Computed values

crystal & symmetry & system & functional & result \\
\hline
monoclinic V3Se4 & C2/m, #12 & - & r2SCAN+rVV10 & magnetization M 0.00 μB/atom \\
tetragonal YAsS & P4/nmm, #129 & - & r2SCAN+rVV10 & average volume per atom 20.4 Å³/atom \\
rhombohedral Au2Sb3 & R-3m, #166 & (10-11) surface & r2SCAN+rVV10 & specific surface energy 0.61 J m⁻² \\
monoclinic NbCaO4 & P2_1/c, #14 & - & r2SCAN & calculated VBM–CBM gap 2.69 eV \\
LaBO3 & Pnma & (210) surface & r2SCAN & specific surface energy 0.84 J m⁻² \\
triclinic MnAgF6 & P-1, #2 & - & HSE06 & average volume per atom 13.6 Å³/atom \\
BaB2Se6 & Cmce & - & r2SCAN & shear modulus of elasticity 12 GPa; Young's modulus of elasticity 31 GPa \\
rhombohedral selenium hexafluoride & R-3, #148 & - & r2SCAN+rVV10 & compression modulus 13 GPa \\